Calculated properties

## B2 TiCo
r2SCAN, with independent particles results
optical constant k of the film at 193 nm: 2.21
n (film, λ = 193 nm): 0.78
thickness giving an optical density (OD) of 3 at a wavelength of 193 nm: 52 nm

## Cu5Cr2O10 [P-1]
r2SCAN+U with the gap of HSE06, with independent particles results
optical constant k of the film at 193 nm: 1.07
n (film, λ = 193 nm): 2.07

## La₂PtO₄ [I4/mmm]
r2SCAN, with independent particles results
optical constant k of the film at 193 nm: 1.22
n (film, λ = 193 nm): 2.17
thickness giving an optical density (OD) of 3 at a wavelength of 193 nm: 86 nm

## BaAu₃Cd₂ [Cmcm]
r2SCAN, with independent particles results
optical constant k of the film at 193 nm: 1.28
n (film, λ = 193 nm): 0.98

## Mg₂FeIr₅B₂ [P4/mbm]
r2SCAN, with independent particles results
optical constant k of the film at 193 nm: 1.88
n (film, λ = 193 nm): 1.73
thickness giving an optical density (OD) of 3 at a wavelength of 193 nm: 57 nm

## CuAl [Pm-3m]
r2SCAN, with independent particles results
optical constant k of the film at 193 nm: 2.13
n (film, λ = 193 nm): 1.03

## CaB₂C₂ [I4/mcm]
r2SCAN with the gap of HSE06, with independent particles results
optical constant k of the film at 193 nm: 0.65
n (film, λ = 193 nm): 2.19

## MnNi₁₅Zn₄ [P4/mmm]
r2SCAN, with independent particles results
optical constant k of the film at 193 nm: 1.82
n (film, λ = 193 nm): 1.21

## Ba₃Ir [P6₃/mcm]
r2SCAN, with independent particles results
optical constant k of the film at 193 nm: 1.07
n (film, λ = 193 nm): 0.88
thickness giving an optical density (OD) of 3 at a wavelength of 193 nm: 105 nm

## Zr₃O [Cmmm]
r2SCAN, with independent particles results
optical constant k of the film at 193 nm: 1.97
n (film, λ = 193 nm): 1.29
thickness giving an optical density (OD) of 3 at a wavelength of 193 nm: 56 nm

## Ca₂N [R-3m]
r2SCAN, with independent particles results
optical constant k of the film at 193 nm: 0.91
n (film, λ = 193 nm): 1.46

## Ba₃RhZn₂ [Pnma]
r2SCAN, with independent particles results
optical constant k of the film at 193 nm: 1.16
n (film, λ = 193 nm): 0.95